Simulation summary

According to r2SCAN+rVV10, a surface N atom (bonded to 3 Ga, and to Cl of the adsorbate; level with the adsorbate-free surface's top heavy atom) beside reacted Cl2 (split into Cl (on N) and Cl (on Ga)) on clean (10-10) surface of GaN (coverage 1.01 per nm²) (remark: other products may be lower) has a distance from N to its nearest bonded Ga neighbour of 1.97 angstrom, a d_max(N–Ga) of 2.00 angstrom and a nitrogen–chlorine bond distance to the adsorbate of 1.78 angstrom.